## substitutionally Si-doped InAlP₂ (P-4m2, 6.25% of P sites, 1.4×10²¹ cm⁻³), ordered alloy, periodically repeated neutral dopants, lattice constants fixed at the undoped r2SCAN values, no SOC
r²SCAN results
remark: the same calculation in HSE06 missed its lab check
optical effective mass along c (undoped host with as many holes in rigid bands): 0.723 m_e
optical effective mass perpendicular to c (undoped host with as many holes in rigid bands): 0.680 m_e

## S-doped GaAlAs₂ (P-4m2, 3.12% of As sites substituted, 6.8×10²⁰ cm⁻³), ordered alloy, periodically repeated neutral dopants, lattice constants fixed at the undoped r2SCAN values, no SOC
r²SCAN results
remark: the same calculation in HSE06 missed its lab check
optical effective mass along c (undoped host with as many electrons in rigid bands): 0.387 m_e
optical effective mass perpendicular to c (undoped host with as many electrons in rigid bands): 0.306 m_e